Computed values

Crystal; Space group; Case; Method; Remark; Result
regular Si–O bond in the interfacial region of HfO2 on Si(001); -; 0.4 Å into the Si from interface 1, the upper (001) face of Si against HfO2, total charge 0, reaction: among the atoms of Si-O + HF, a step that breaks Si-O, Hf-O, O-Hf, O-H, Hf-F, Hf-O, O-Hf, Hf-O and Hf-F and forms Si-F, O-H, O-Hf, O-Hf, Hf-O, Hf-O and O-Hf; r2SCAN+rVV10 + transition-state theory with a kT/h prefactor; "one path at one site in one model; a more direct path may be much lower; may include a change elsewhere in the stack; not checked against measurements"; "order of magnitude, log10(k/s⁻¹), of the forward rate with zero-point vibrational energy correction at 125 °C -18.4; order of magnitude, log10(k/s⁻¹), of the forward rate with zero-point vibrational energy correction at 400 °C -5.4; log10 of the backward rate constant in s⁻¹, including ZPE correction, at 125 °C 10.4; log10 of the backward rate constant in s⁻¹, including ZPE correction, at 400 °C 11.7"
Mg1 Se2 Zn1; P-4m2; molybdenum-on-magnesium substitution, chemically ordered alloy; DD-RSH-CAM; -; emission linewidth at 300 K for hole capture by the 0 charge state 0.37 eV
amorphous form of In2O3; -; "O atom (bonded to 4 In; 3.02 Å from the defect) at interstitial H (charge -1; as H on metal; nearest metals In at 1.9 Å, In at 2.8 Å, In at 2.8 Å, In at 3.1 Å and In at 3.5 Å)"; r2SCAN meta-GGA; "not checked against measurements; a learned potential made the glass; usually not the lowest form at this charge; without the cell's charged background, about 0.2 eV higher per unit of positive charge; with the core hole its sign may differ"; "initial-state contribution to the O 1s binding energy shift from the average over O atoms in the defect-free film 0.17 eV; O 1s BE shift (initial state only, same atom, defective minus pristine) -0.07 eV"
Si(100)-(2×1):H,OH (one of each per dimer, OH at the same end of every dimer in a row); -; "band of the bend of OH bonded to Si (mixed with the Si-O stretch of OH bonded to Si; 2 modes per cell) at the reacting site before the step O-H* + Hf(NEtMe)4 → O-Hf(NEtMe)3* + HNEtMe, in-plane cell area of 1.2 nm²"; r2SCAN+rVV10; -; contribution of the assigned motion to the band 68 %
an N dangling bond (backed by two Si and one Ga) with added F near the interface of Si3N4 on the polar faces of Al0.25Ga0.75N; -; 1.4 Å into the amorphous Si3N4 from interface 1, the metal face, (0001), of Al0.25Ga0.75N against Si3N4; HSE06 hybrid DFT; "one site in one model; the site was built around H, so may be tight; a lower structure may be missing; the passivant doesn't stay bonded at the defect; the defect moves or rebonds away from this site; not checked against measurements"; "energy of reaction for passivation, with the atomic chemical potential fixed by F2 molecules and EF at the centre of the Al0.25Ga0.75N band gap (negative if energy is released) -1.01 eV; ΔEr of passivation by HF releasing 1/2 H2 (ΔEr < 0 exothermic), EF = midgap of Al0.25Ga0.75N 1.90 eV"
zinc blende cadmium sulfide; -; tellurium-on-sulfur substitution; DD-RSH-CAM; -; "E(2+/0) - E_VBM 0.37 eV; E_CBM - E(2+/0) 2.31 eV"
bcc-Mo Σ11[1-10](332) STGB with Sn impurities; -; taking the place of molybdenum atoms, 1.07 solute atoms per square nanometre; r2SCAN + Landauer transport; "this method missed its lab check on pure metals' clean boundaries; may not be converged"; "solute-induced increase in specific grain boundary resistance 0.001 fΩ m²; RA product 0.915 fΩ m²; average reflection probability R 52.4 %; area-normalized Landauer conductance 0.5728 ×10¹⁵ S/m²"
the gas-phase ligand exchange NbH3Cp2 + AlH3 → NbH4Cp + AlH2Cp; -; -; r2SCAN-D4//ωB97X-D3(BJ); not checked against measurements; 298 K reaction enthalpy 215.1 kJ/mol
reaction Ti(CH3)2Cp2* → Ti(CH2)(CH3)Cp2* + H* on Si-terminated C54-TiSi2(111) precovered with 2.8 (Cp) per nm²; -; in-plane cell area 1.82 nm²; rev-vdW-DF2; "this method missed its lab check on clean surfaces' barriers; the layer rearranges into a higher form than its reference, and a lower one may exist"; "transition-state energy relative to the adsorbed reactant 1.04 eV; ETS(covered) − ETS(clean), both relative to the gas phase 0.49 eV"
amorphous Al2O3 on an amorphous SiO2 substrate; -; "O atom (bonded to 2 Si at 1.61 to 1.62 Å with an angle of 150°; 2.3 Å from the defect's centre; 6.5 Å into the amorphous SiO2 from the other interface) at an O vacancy (charge +1; spin moment 1 μB; 5.9 Å into the amorphous SiO2 from the interface) in a stack"; PBEsol ΔSCF on HSE06 geometries; "atoms' shifts narrowly missed their lab check; one small model of the interface; the mean of any spin-split line; includes this model's interface dipole"; O 1s binding energy shift relative to the average inside the defect-free amorphous Al2O3 1.39 eV
Si-site Mg at the commensurate tetragonal WSi2(110)/TiN(111) heterointerface, Ti-terminated on the TiN side; -; substituting on the most open Si site, one solute atom per 0.71 nm², matched at 4:9 surface cells, rotated by 0.2°, TiN strained by 1.2% and 0.4%; r2SCAN meta-GGA; "not checked against measurements; an idealized interface, with no sites tried inside the TiN"; ΔE_seg from a substitutional site in bulk WSi2 (negative = attractive) 0.19 eV
anatase (titanium dioxide); -; manganese-on-titanium substitution, charge 0, spin 3/2, about D2d symmetry, nucleus: O with 1 Mn at 1.89 Å and 2 Ti at 1.94 to 1.95 Å, 1.89 Å from the atom with the most spin, mean of 2 alike; PBEsol on HSE06 geometries; -; "Fermi contact hyperfine coupling a_iso of ¹⁷O 0.08 MHz; ¹⁷O anisotropic HFCC A_aniso (A∥ = A_iso + 2A_aniso) 2.82 MHz; quadrupolar coupling constant χ of oxygen-17 2.17 MHz; spin density integrated over the atom's Voronoi cell 0.032 electrons"